Calculated properties

At the r2SCAN+SOC level, In2Al5N4As3 in Cm (on the lattice of In2Ga5N4As3) shows a computed band gap of 0.0 eV.
According to DFT-r2SCAN, Co2HfSi2 in I4/mmm (+3% biaxial strain in the (100) plane, other dimensions held) has a computed band gap of 0.0 eV.